Simulation summary

compound  case  theory  remark  result
gaseous Ru(C2H4)(CO)3  name: tricarbonyl(ethylene)ruthenium  ωB97M-V//ωB97X-D3(BJ)  -  Ru 4d share of the extra electron's orbital in the relaxed anion 42 %; C 2p share of the extra electron's orbital in the relaxed anion 24 %; C 2s share of the extra electron's orbital in the relaxed anion 13 %; O 2p share of the extra electron's orbital in the relaxed anion 9 %; share of the extra electron's orbital in the relaxed anion that lies outside the free atoms' occupied shells 9 %; root-mean-square radius of the extra electron's orbital in the relaxed anion 1.8 Å
gaseous Ru(allyl)I(CO)2  name: (allyl)dicarbonyliodoruthenium  ωB97M-V//ωB97X-D3(BJ)  -  Ru 4d share of the extra electron's orbital in the relaxed anion 51 %; I 5p share of the extra electron's orbital in the relaxed anion 22 %; C 2p share of the extra electron's orbital in the relaxed anion 11 %; Ru 5s share of the extra electron's orbital in the relaxed anion 6 %; root-mean-square radius of the extra electron's orbital in the relaxed anion 2.0 Å
gaseous RuFCl  name: chlorofluororuthenium  ωB97M-V//ωB97X-D3(BJ)  -  Ru 4d share of the extra electron's orbital in the relaxed anion 51 %; Ru 5s share of the extra electron's orbital in the relaxed anion 43 %; root-mean-square radius of the extra electron's orbital in the relaxed anion 1.6 Å
gaseous RuCl(CO)3  name: tricarbonylchlororuthenium  ωB97M-V//ωB97X-D3(BJ)  -  Ru 4d share of the extra electron's orbital in the relaxed anion 76 %; Ru 5s share of the extra electron's orbital in the relaxed anion 9 %; C 2p share of the extra electron's orbital in the relaxed anion 7 %; O 2p share of the extra electron's orbital in the relaxed anion 5 %; root-mean-square radius of the extra electron's orbital in the relaxed anion 1.4 Å
gaseous RuClBr  name: bromochlororuthenium  ωB97M-V//ωB97X-D3(BJ)  -  Ru 4d share of the extra electron's orbital in the relaxed anion 59 %; Ru 5s share of the extra electron's orbital in the relaxed anion 34 %; root-mean-square radius of the extra electron's orbital in the relaxed anion 1.6 Å
gaseous RuO2Br  name: bromodioxoruthenium  ωB97M-V//ωB97X-D3(BJ)  -  Ru 4d share of the extra electron's orbital in the relaxed anion 66 %; Br 4p share of the extra electron's orbital in the relaxed anion 17 %; O 2p share of the extra electron's orbital in the relaxed anion 15 %; root-mean-square radius of the extra electron's orbital in the relaxed anion 1.6 Å
gaseous RuMeCl2  name: dichloro(methyl)ruthenium  ωB97M-V//ωB97X-D3(BJ)  -  Ru 4d share of the extra electron's orbital in the relaxed anion 78 %; Ru 5s share of the extra electron's orbital in the relaxed anion 10 %; Cl 3p share of the extra electron's orbital in the relaxed anion 9 %; root-mean-square radius of the extra electron's orbital in the relaxed anion 1.4 Å
gaseous Ru(CO)(PMe3)  name: carbonyl(trimethylphosphine)ruthenium  ωB97M-V//ωB97X-D3(BJ)  -  Ru 4d share of the extra electron's orbital in the relaxed anion 46 %; C 2p share of the extra electron's orbital in the relaxed anion 11 %; Ru 5s share of the extra electron's orbital in the relaxed anion 9 %; C 2s share of the extra electron's orbital in the relaxed anion 8 %; P 3p share of the extra electron's orbital in the relaxed anion 7 %; share of the extra electron's orbital in the relaxed anion that lies outside the free atoms' occupied shells 12 %
gaseous RuOF3  name: trifluorooxoruthenium  ωB97M-V//ωB97X-D3(BJ)  a ground state's spin is unsure  Ru 4d share of the extra electron's orbital in the relaxed anion 71 %; F 2p share of the extra electron's orbital in the relaxed anion 20 %; O 2p share of the extra electron's orbital in the relaxed anion 8 %; root-mean-square radius of the extra electron's orbital in the relaxed anion 1.3 Å
gaseous RuH(CO)3  name: tricarbonylhydridoruthenium  ωB97M-V//ωB97X-D3(BJ)  -  Ru 4d share of the extra electron's orbital in the relaxed anion 58 %; C 2p share of the extra electron's orbital in the relaxed anion 17 %; O 2p share of the extra electron's orbital in the relaxed anion 13 %; C 2s share of the extra electron's orbital in the relaxed anion 8 %; root-mean-square radius of the extra electron's orbital in the relaxed anion 1.7 Å